Computed values

formula  system  theory  remark  increase in s-electron count within the atomic sphere relative to the same atom without the defect
a-InZnO (In:Zn = 2:1)  In atom (with a share of the trapped electrons; neighbours O at 2.10, 2.15 and 2.17 Å; nearest metal In at 2.78 Å; 1.88 Å from the defect) at an O vacancy holding one H (charge -1; as H on metal; the missing O was bonded to 3 In; nearest metals In at 1.7 Å, In at 1.9 Å, In at 2.2 Å, In at 3.3 Å and In at 3.7 Å)  DFT (r2SCAN)  a learned potential made the glass; it may ionize in a larger cell; metals trap two of the electrons, and in HSE06 such forms are almost never as stable as charge +1  0.13
amorphous In-Ga-Zn oxide (In:Ga:Zn = 1:2:1)  Ga atom (with a share of the trapped electrons; neighbours O at 1.89, 1.92 and 2.00 Å; nearest metal In at 2.75 Å; 1.61 Å from the defect) at an O vacancy with one H 2.3 Å away (charge -1; as H on metal; the missing O was bonded to 1 In, 2 Ga and 1 Zn; the metals nearest to the vacant site are Ga at 1.6 Å, In at 1.7 Å, Ga at 2.5 Å, Zn at 2.6 Å and In at 3.7 Å)  DFT (r2SCAN)  a learned potential made the glass; metals trap two of the electrons, and in HSE06 such forms are almost never as stable as charge +1  0.10
a-InGaO (In:Ga = 1:5)  Ga atom (with a share of the trapped electrons; neighbours O at 1.89, 1.90 and 1.93 Å; nearest metal Ga at 2.56 Å; 1.77 Å from the defect) at an O vacancy (charge 0; the missing O was bonded to 3 Ga; nearest metals Ga at 1.5 Å, Ga at 1.8 Å, Ga at 2.4 Å, Ga at 2.9 Å and In at 3.6 Å)  DFT (r2SCAN)  a learned potential made the glass  0.09
amorphous indium gallium zinc oxide with an atomic ratio of In:Ga:Zn = 3:2:1  Zn atom (with a share of the trapped electrons; neighbours O at 2.02, 2.06 and 2.10 Å; nearest metal Ga at 2.71 Å; 1.48 Å from the defect) at an O vacancy (charge 0; the missing O was bonded to 2 In, 1 Ga and 1 Zn; nearest metals Zn at 1.5 Å, Ga at 1.7 Å, In at 2.2 Å, In at 2.7 Å and In at 3.2 Å)  DFT (r2SCAN)  a learned potential made the glass  0.06
amorphous indium gallium zinc oxide with an atomic ratio of In:Ga:Zn = 2:3:1  In atom (with a share of the trapped electrons; neighbours O at 2.09, 2.27, 2.30, 2.46 and 2.50 Å; nearest metal In at 2.85 Å; 2.3 Å from the defect) at an O vacancy (charge 0; the missing O was bonded to 3 In and 1 Ga; nearest metals In at 1.7 Å, In at 2.3 Å, Ga at 2.5 Å, Ga at 2.8 Å and In at 2.8 Å)  DFT (r2SCAN)  a learned potential made the glass  0.13
a-GaZnO (Ga:Zn = 2:1)  Ga atom (with a share of the trapped electrons; neighbours O at 1.89, 1.89 and 1.94 Å; nearest metal Ga at 2.43 Å; 1.22 Å from the defect) at an O vacancy holding one H (charge -1; as H on metal; the missing O was bonded to 3 Ga; nearest metals Ga at 1.2 Å, Ga at 1.8 Å, Ga at 2.8 Å, Ga at 2.9 Å and Zn at 3.5 Å)  DFT (r2SCAN)  a learned potential made the glass; metals trap two of the electrons  0.06
a-InGaO (In:Ga = 1:2)  Ga atom (with a share of the trapped electrons; neighbours O at 1.85, 1.88 and 1.88 Å; nearest metal In at 2.54 Å; 2.83 Å from the defect) at an O vacancy holding one H (charge -1; as H on metal; the missing O was bonded to 3 In and 1 Ga; nearest metals Ga at 1.8 Å, In at 2.2 Å, In at 2.4 Å, In at 2.7 Å and Ga at 2.8 Å)  DFT (r2SCAN)  a learned potential made the glass; metals trap two of the electrons, and in HSE06 such forms are almost never as stable as charge +1; includes a lasting rearrangement of the glass  0.11
amorphous indium gallium zinc oxide with an atomic ratio of In:Ga:Zn = 1:3:2  Zn atom (with a share of the trapped electrons; neighbours O at 1.99, 2.03 and 2.18 Å; nearest metal In at 2.72 Å; 1.41 Å from the defect) at an O vacancy (charge 0; the missing O was bonded to 2 In and 2 Zn; nearest metals Zn at 1.4 Å, In at 1.8 Å, Zn at 2.3 Å, In at 3.1 Å and Zn at 3.2 Å)  DFT (r2SCAN)  a learned potential made the glass  0.05
amorphous indium gallium zinc oxide with an atomic ratio of In:Ga:Zn = 3:1:1  In atom (with a share of the trapped electrons; neighbours O at 2.14, 2.15, 2.23 and 2.41 Å; nearest metal In at 2.85 Å; 4.0 Å from the defect) at interstitial H (charge -1; as a hydroxyl; nearest metals Zn at 2.3 Å, In at 2.5 Å, Zn at 2.5 Å, In at 2.7 Å and In at 3.0 Å)  DFT (r2SCAN)  a learned potential made the glass; metals trap two of the electrons, and in HSE06 such forms are almost never as stable as charge +1  0.14
a-InZnO (In:Zn = 1:2)  Zn atom (with a share of the trapped electrons; neighbours O at 1.94, 2.03 and 2.03 Å; nearest metal Zn at 2.47 Å; 1.72 Å from the defect) at an O vacancy (charge 0; the missing O was bonded to 5 Zn; nearest metals Zn at 1.7 Å, Zn at 1.8 Å, Zn at 2.0 Å, Zn at 2.1 Å and Zn at 2.5 Å)  DFT (r2SCAN)  a learned potential made the glass; it may ionize in a larger cell  0.07